{"formula": "HfTa4C5", "sg": "R-3m, rhombohedral", "xc": "DFT-r2SCAN", "remark": "doubtful: it includes the strain energy of another functional's geometry", "ΔHf [eV atom⁻¹]": -0.84}
{"formula": "CuPbBi2", "sg": "P4/mmm", "xc": "DFT-PBEsol", "ΔHf [eV atom⁻¹]": 0.14}
{"formula": "Sr2ZrNbO6", "sg": "P4/mmm, tetragonal", "xc": "DFT-PBEsol", "ΔHf [eV atom⁻¹]": -3.15}
{"formula": "GaBAsSb", "sg": "P3m1, trigonal", "xc": "AM05", "ΔHf [eV atom⁻¹]": 0.22}